Simulation summary

short-circuited metal-insulator-metal stack (metal: Au(111), insulator: wurtzite Zn0.67Mg0.33O(0001)), film thickness: 8 cation planes, alloy order: zigzag minority-cation chains, electrodes: fcc Au strained to the film, interfaces: abrupt, single domain, plane order: tail to head of P by r2SCAN+rVV10 (remark: not checked against measurements; an electrode reconstructed) -> avg. cation Bader charge, cation plane no. 7 1.40 e, avg. cation Bader charge, cation plane no. 8 1.33 e
short-circuited Mo(110)/Hf0.5Zr0.5O2(001)/Mo(110) capacitor with a polar Pca2_1 film, 8 cation planes thick, ordered alloy, bcc Mo strained to fit the film, abrupt single-domain model, polarization counted from cubic fluorite, polarized from bottom to top, one added H atom between cation planes 2 and 3 from the bottom, one per 79 Å², neutral cell, planes counted from the interface the polarization points away from by r2SCAN+rVV10 (remark: not checked against measurements) -> avg. cation Bader charge, cation plane no. 7 2.66 e, avg. cation Bader charge, cation plane no. 8 2.26 e
short-circuited W(110)/Hf0.5Zr0.5O2(001)/W(110) capacitor with a polar Pca2_1 film, 8 cation planes thick, ordered alloy, bcc W strained to fit the film, abrupt single-domain model, polarization counted from cubic fluorite, polarized from bottom to top, with one added H atom in the top electrode, one per 79 Å², neutral cell, planes counted from the interface that the polarization points away from by r2SCAN+rVV10 (remark: not checked against measurements) -> avg. cation Bader charge, cation plane no. 7 2.66 e, avg. cation Bader charge, cation plane no. 8 2.29 e
a shorted capacitor of wurtzite Al0.67Sc0.33N (0001) between W(110) electrodes, 8 cation planes thick, ordered alloy with zigzag chains of the rarer cation, bcc W strained to fit the film, abrupt single-domain model, with 2/3 N added for each outermost cation at its top interface, polarized away from the top interface, planes counted from the interface that the polarization points away from by r2SCAN+rVV10 (remark: not checked against measurements; an electrode reconstructed) -> avg. cation Bader charge, cation plane no. 7 2.23 e, avg. cation Bader charge, cation plane no. 8 2.10 e
short-circuited CoAl(110)/Hf0.5Zr0.5O2(001)/CoAl(110) capacitor with a ferroelectric Pca2_1 film, 8 cation planes thick, ordered alloy, CsCl-type CoAl strained to fit the film, abrupt single-domain model, polarization counted from cubic fluorite, polarized from bottom to top, with one O vacancy in the outermost layer at the bottom interface, one per 79 Å², neutral cell, planes counted from the interface that the polarization points away from by r2SCAN+rVV10 (remark: not checked against measurements; the electrode is strained by up to 6.9%) -> avg. cation Bader charge, cation plane no. 7 2.67 e, avg. cation Bader charge, cation plane no. 8 2.38 e
short-circuited Mo(110)/HfO2(001)/Mo(110) capacitor with a polar Pca2_1 film, 8 cation planes thick, bcc Mo strained to fit the film, abrupt single-domain model, polarization counted from cubic fluorite, with 1/2 O added for each outermost cation at its top interface, polarized toward the top interface, planes counted from the interface that the polarization points away from by r2SCAN+rVV10 (remark: not checked against measurements) -> avg. cation Bader charge, cation plane no. 7 2.65 e, avg. cation Bader charge, cation plane no. 8 2.49 e
a shorted capacitor of polar (Pca21) ZrO2 (001) between Mo(110) electrodes, 8 cation planes thick, bcc Mo strained to fit the film, abrupt single-domain model, polarization counted from cubic fluorite, with 1/2 O removed for each outermost cation at its top interface, polarized away from the top interface, planes counted from the interface that the polarization points away from by r2SCAN+rVV10 (remark: not checked against measurements) -> avg. cation Bader charge, cation plane no. 7 2.67 e, avg. cation Bader charge, cation plane no. 8 2.25 e
short-circuited W(110)/HfO2(001)/W(110) capacitor with a polar Pca2_1 film, 8 cation planes thick, bcc W strained to fit the film, abrupt single-domain model, polarization counted from cubic fluorite, with 1/2 O added and 1/2 H added for each outermost cation at its top interface, polarized away from the top interface, planes counted from the interface that the polarization points away from by r2SCAN+rVV10 (remark: not checked against measurements) -> avg. cation Bader charge, cation plane no. 7 2.65 e, avg. cation Bader charge, cation plane no. 8 2.29 e
zero-bias junction of FE Hf0.5Zr0.5O2(001) (Pca2_1) with O-terminated IrO2(100) on both sides, 8 cation planes thick, ordered alloy, rutile IrO2 strained to fit the film, abrupt single-domain model, polarization counted from cubic fluorite, with 1/2 O removed and 1/2 F added for each outermost cation at its top interface, polarized toward the top interface, planes counted from the interface that the polarization points away from by r2SCAN+rVV10 (remark: not checked against measurements; an electrode reconstructed; the film became distorted at an interface) -> avg. cation Bader charge, cation plane no. 7 2.67 e, avg. cation Bader charge, cation plane no. 8 2.63 e
metal-ferroelectric-metal stack of (001)-oriented Pca2_1 Hf0.5Zr0.5O2 and Si-terminated CoSi2(001) at zero bias, 8 cation planes thick, ordered alloy, fluorite-type CoSi2 strained to fit the film, abrupt single-domain model, polarization counted from cubic fluorite, with 1/2 O added for each outermost cation at its top interface, polarized away from the top interface, planes counted from the interface that the polarization points away from by r2SCAN+rVV10 (remark: not checked against measurements; the electrode is strained by up to 5.1%) -> avg. cation Bader charge, cation plane no. 7 2.67 e, avg. cation Bader charge, cation plane no. 8 2.34 e
short-circuited metal-insulator-metal stack (metal: Ir(111), insulator: wurtzite Al0.86Sc0.14N(0001)), film thickness: 8 cation planes, alloy order: zigzag minority-cation chains, electrodes: fcc Ir strained to the film, interfaces: abrupt, single domain, plane order: tail to head of P by r2SCAN+rVV10 (remark: not checked against measurements) -> avg. cation Bader charge, cation plane no. 7 2.32 e, avg. cation Bader charge, cation plane no. 8 2.26 e
shorted PbZr0.5Ti0.5O3-based FeCAP (P4mm phase, (001) orientation) with V(001) electrodes, 17 cation planes thick, ending in (Zr,Ti)O2, ordered alloy, bcc V strained to fit the film, abrupt single-domain model, planes counted from the interface that the polarization points away from by r2SCAN+rVV10 (remark: not checked against measurements; the electrode is strained by up to 5.3%) -> avg. cation Bader charge, cation plane no. 7 2.45 e, avg. cation Bader charge, cation plane no. 8 1.40 e, avg. cation Bader charge, cation plane no. 9 2.45 e, avg. cation Bader charge, cation plane no. 10 1.40 e, avg. cation Bader charge, cation plane no. 11 2.45 e, avg. cation Bader charge, cation plane no. 12 1.40 e